r2SCAN+rVV10 gives a single aluminum atom on the (110) face of copper a shortest distance to an Cu atom at the transition state of the lowest-barrier hop of 2.31 angstrom, a vertical distance above the clean surface's outermost atom at the saddle of the minimum-barrier hop of 1.13 angstrom, a net atomic charge from Bader analysis at the saddle of the easiest hop of 1.10 e and a size of the adatom's Hirshfeld spin moment at the activated state of the easiest hop of 0.00 μ_B.